interstitial carbon near the 4H-SiC(1-100)/SiO₂ interface (0.9 Å into the 4H-SiC from interface 1, bonded to 3 C at charge +2, bonded to 3 C + 1 Si at charge -2) was studied in TASK (remark: one site in one model; includes a wider rearrangement of the stack; the defect moves or rebonds away from this site; the same calculation in HSE06 missed its lab check), where its effective correlation energy U (negative for negative-U behavior), charge state +1 equals 1.35 eV, its effective correlation energy U (negative for negative-U behavior), charge state 0 equals 1.13 eV and its effective correlation energy U (negative for negative-U behavior), charge state -1 equals 0.43 eV.